compound	space group	functional	remark	result
ScPdAs	F-43m	DFT (r2SCAN)	-	hole effective mass (harmonic mean over directions) 0.192 m_e
CaMgTe5Zn3	Imm2	hybrid DFT (HSE06)	doubtful: it includes the strain energy of another functional's geometry	E_f -0.9 eV per atom
CaZnSi	Imma	hybrid DFT (HSE06)	without LO-TO splitting	highest phonon wavenumber at q = 0 (without LO–TO splitting) 254 cm-1
CaClI3Rb2	Immm	DFT (r2SCAN)	-	mass density 3.388 g/cm³; average nearest-neighbor distance 3.136 Å; unit cell dimension a 5.323 Å; unit-cell edge length b 6.087 Å; c lattice constant 18.97 Å; mean separation ⟨d⟩ between rubidium and its 9 closest neighbors 3.958 Å